Calculated properties

According to r2SCAN meta-GGA, rhombohedral NaHf2As3O12 in R-3c has an elastic stiffness constant C11 of 173 GPa, an elastic stiffness constant C12 of 81.8 GPa, an elastic stiffness constant C13 of 53.2 GPa, an elastic stiffness constant C33 of 103 GPa, an elastic stiffness constant C44 of 47.3 GPa and an elastic stiffness constant C14 of -6.9 GPa.
According to r2SCAN meta-GGA, cubic In2Pt6H in Fm-3m has a formation energy from the elements of -0.36 eV per atom.
According to r2SCAN meta-GGA, K3BeF5 in I4/mcm has a hole effective mass in the ab plane of 4.9 m_0 and a c-axis hole mass mh,c of 18 m_0.
At the r2SCAN meta-GGA level, trigonal Al4La3Si6 in P-3m1 shows a La 5d orbital occupancy per atom of 2.2, an occupied La 5d band center relative to the Fermi level of -2.65 eV, a La 4f orbital occupancy per atom of 0.2, an occupied La 4f band center relative to the Fermi level of -1.84 eV, an Al 3p orbital occupancy per atom of 1.9 and an occupied Al 3p band center relative to the Fermi level of -4.72 eV.
According to r2SCAN meta-GGA, orthorhombic Mo5Nb in Cmmm has an energy width ΔE of the hyperbolic window of 0.00 eV and an average interband ε₂ between 800 and 2500 nm of 28.
At the r2SCAN+rVV10 level, triclinic C4H6N2O4 in P-1 shows an elastic stiffness constant C45 of -1.7 GPa, an elastic stiffness constant C46 of -6.6 GPa and an elastic stiffness constant C56 of -1.6 GPa.
At the r2SCAN meta-GGA level, cubic Ag3As in Pm-3m shows a free-carrier plasma energy without interband screening of 7.03 eV, a ħω of the lowest plasmon of 11.46 eV, a quasi-static Q_LSPR (−ε1/ε2) at 633 nm of 0.30, an opaque-surface solar absorptance α_sol of 33 %, a visible light transmittance of a 10 nm film of 34 % and an average interband ε₂ between 800 and 2500 nm of 12.
At the r2SCAN meta-GGA level, orthorhombic Pd4ScY3 in Pmmm shows a CIELAB lightness L* of 75, a redness (a*) of 6, a color parameter b* of 16 and a CIELAB chroma of 17.
At the r2SCAN meta-GGA level, tetragonal GdBa2O4 in I4/mmm shows a magnetic moment at the Gd site of 6.64 μ_B.
At the r2SCAN+rVV10 level, Ti3TaS8 in R-3m shows a magnitude of CQ(Ta) of 845 MHz and a highest-frequency Ta NQR line of 181 MHz.
At the r2SCAN meta-GGA level, cubic Rh4Mn3Hf in Im-3m shows a volume-normalised absorption cross-section of a small spherical particle in water over 400–700 nm of 14 μm²/μm³ and a volume-normalised absorption cross-section of a small spherical particle in water over 700–1350 nm of 4.4 μm²/μm³.
According to r2SCAN meta-GGA, monoclinic ZnIr2Ca8 in Cm has a 3d-projected local density of states at the Fermi level per eV per calcium atom of 0.42, a 5d-projected local density of states at the Fermi level per eV per iridium atom of 0.18 and a 3d-projected local density of states at the Fermi level per eV per zinc atom of 0.004.
According to r2SCAN meta-GGA, tetragonal RuMgY2 in P4/mmm has an average Bader volume per Y atom of 18.2 Å³, an average Bader volume per Mg atom of 29.3 Å³ and an average Bader volume per Ru atom of 31.1 Å³.
At the HSE06 hybrid DFT level, monoclinic NpCo2Rb2S4 in C2/m shows a calculated Eg (one spin channel) of 3.18 eV.
At the r2SCAN meta-GGA level, CrCo2Ru in P4/mmm shows a V/N of 12.2 A^3/atom.
At the r2SCAN meta-GGA level, tetragonal ZnAu6V in P4/mmm shows an average net Bader charge per V atom of 1.22 e, an average net Bader charge per Au atom of -0.32 e and an average net Bader charge per Zn atom of 0.69 e.
According to r2SCAN+U, Sr2LaMn2O7 in I4mm has a B0 of 154 GPa.
According to r2SCAN+rVV10, La4Sn2I3 in P-3m1 has a shortest La–Sn bond length of 3.18 angstrom and a shortest La–I bond length of 3.32 angstrom.
According to r2SCAN meta-GGA, monoclinic Zn2La2Ge in C2/m has an average Bader volume per La atom of 25.7 Å³, an average Bader volume per Zn atom of 23.9 Å³ and an average Bader volume per Ge atom of 27.1 Å³.
According to r2SCAN meta-GGA, BaAlGe in P63/mmc has an elastic shear modulus of 37.9 GPa, a modulus of elasticity in tension of 90.2 GPa, a Poisson ratio of 0.19, a ρ of 4.61 g/cc, a modulus of hydrostatic compression of 47.2 GPa and an elastic anisotropy (universal index) of 0.12.
According to r2SCAN meta-GGA, tetragonal ordered Hf0.5Zr1.5Cu in P4mm has a reflectance dip wavelength of 570 nm and a reflectivity at the dip wavelength of 53 %.
According to r2SCAN shifted to the HSE06 gap with spin–orbit coupling, tetragonal Tl5Se2Br in I4/mcm has a refractive index in the long-wavelength limit of 3.57, a high-frequency dielectric constant of 12.8, an index of refraction at 589 nm of 4.36, a static electronic birefringence of 0.035, a birefringence Δn at 589 nm of 0.252 and a direct-transition absorption onset at α = 1 × 10⁴ cm⁻¹ of 0.86 eV.
At the r2SCAN+U level, triclinic Li2CrVP2O10H2 in P-1 shows a formation energy from the elements of -2.36 eV per atom.
At the r2SCAN+rVV10 level, orthorhombic Sb in Pmma shows an ωp of 6.49 eV, an rms Fermi velocity ⟨v_F²⟩^(1/2) of 12.0 ×10⁵ m/s, a product of resistivity and mean free path of 15.5 ×10⁻¹⁶ Ω m², a minimum plasma frequency of 3.58 eV, a highest plasma frequency ωp in any direction of 9.70 eV and a ρλ along the most favorable axis of 7.84 ×10⁻¹⁶ Ω m².